{"formula": "amorphous InGaZnO4 (cooled at 270 K/ps)", "case": "In atom (bonded to 5 O; to 6 O without the defect; 3.96 Å from the defect) at interstitial H (charge -1; as a hydroxyl; nearest metals Zn at 2.4 Å, Ga at 2.4 Å, Ga at 2.8 Å, Ga at 3.4 Å and Ga at 3.6 Å)", "xc": "LAK on r²SCAN geometries", "remark": "such values missed their lab check, which had only other elements; a learned potential made the glass; metals trap two of the electrons, and in HSE06 such forms are almost never as stable as charge +1; includes a lasting rearrangement of the glass", "C_Q (e²qQ/h) of ¹¹⁵In [MHz]": 198}